Calculated properties

crystal; space group; case; functional; remark; result
Ba2PtCuZn6; R-3m; (11-20) surface, 9.9 Å film; GGA-PBEsol; -; calculated bandgap energy 0.00 eV
Mn2Co4AlGe; No. 166; magnesium substituting for manganese, 1 of 8 replaced; BEEF-vdW; -; "N(E) within ~0.4 eV of E_F 0.551 states/eV per atom; DOS spin polarization near E_F 59.89 %; net spin magnetisation per cell 31.15 Bohr magnetons; largest on-site spin moment 2.862 Bohr magnetons"
Zn3Ga5; R-3m; -; BEEF-vdW; -; ΔH_f 0.04 eV/atom
TaW3Se8; No. 44; neutral tantalum-on-tungsten antisite (site 2 of 2), cell size N_atoms = 24; r2SCAN+D3(BJ); -; "average displacement of first-nearest-neighbor atoms away from the defect site 0.029 Å; maximum host-atom displacement 0.058 Å"
RuO2; No. 12; (100) facet, 20.7 Å slab; rev-vdW-DF2; -; N(E) within ~0.2 eV of E_F 0.598 states/eV per atom
Zr2SnPtSe8; P3m1; S substituting for Se (site 3 of 8), 1 in 32; r2SCAN+D3(BJ); -; substitutional energy -0.45 eV
NbSe2I2; No. 12; -; PET-OMAD-S+D3(BJ) (machine-learned potential); doubtful: it relaxed to a cell whose proportions differ from the given one's by over 8%; ΔH_f -0.77 eV/atom
Nb5Cr; Cmmm; -; SCAN+rVV10; -; N(E) within ~0.4 eV of E_F 1.214 states/eV per atom
K2PtTeSe; No. 12; -; PET-OMAD-S (machine-learned potential); -; "polycrystalline shear wave velocity 1.492 km/s; θ_D from elastic constants 161.0 K"
CaCu2Au2Al8; No. 12; -; r²SCAN; -; "D_calc 6.126 g/cm^3; mean distance to the closest neighbouring atom 2.650 Å; unit cell dimension a 10.35 Å; length of lattice vector b 8.897 Å; length of lattice vector c 5.284 Å; conventional unit cell angle β 120.1 °"
Sr2YCu3O6; No. 123; (101) facet, 3.6 Å slab; HSE; -; calculated bandgap energy 0.00 eV
Pb7S2Te5; P-1; Ge substituting for Pb (next to 3 S and 3 Te), 1 in 14; r²SCAN; doubtful: the cells may differ in a second way, such as a distortion that only some of them made, so their differences needn't come from the stated change; substitutional energy 1.14 eV
Ca2MgSbBi; No. 36; -; optB88-vdW; doubtful: it includes the strain energy of another functional's geometry; ΔH_f -0.92 eV/atom
Sc3Te4; No. 12; (001) facet, 12.6 Å slab; HSE; -; calculated bandgap energy 0.00 eV
MgAu3Cu; C2/c; neutral Mg vacancy, 30-atom cell; HSE; -; N(E) within ~0.4 eV of E_F 0.252 states/eV per atom
MgLa2Zn4Si3; P-4m2; Ni substituting for Zn (site 3 of 3), 25% Ni; r²SCAN; -; N(E) within ~0.4 eV of E_F 0.344 states/eV per atom
Sc2NiAs; No. 38; (010) facet, 7.3 Å slab; DFT-LDA; -; N(E) within ~0.2 eV of E_F 0.836 states/eV per atom
MgBeGe2P3Sb; P1; -; SevenNet-l3i5 (machine-learned potential); -; "polycrystalline shear wave velocity 2.458 km/s; θ_D from elastic constants 293.4 K"
Ag3PSe4; No. 218; molybdenum substituting for phosphorus, 1 of 4 replaced; mBEEF; doubtful: it includes the strain energy of another functional's geometry; substitutional energy 0.29 eV
Ba2Sr7; No. 164; (0001) facet, 12.3 Å slab; MACE-MPA-0 (machine-learned potential); -; surface energy 0.32 J/m²
PdAuNiSn2; No. 156; bismuth substituting for tin (next to 3 Ni and 3 Pd), 1 of 12 replaced; PET-MAD-S 1.6 (machine-learned potential); -; substitutional energy 0.88 eV
MgZn2O3; No. 20; aluminum substituting for magnesium, 1 of 8 replaced; r²SCAN; -; substitutional energy -0.36 eV
CsGaBr4; Pnma; neutral Cs vacancy, 24-atom cell; DD-RSH-CAM; -; calculated occupied-unoccupied gap 0.000 eV
MoGeO4; I41md; (110) surface, 4.5 Å film; PET-OMat-S (machine-learned potential); -; surface energy 1.13 J/m²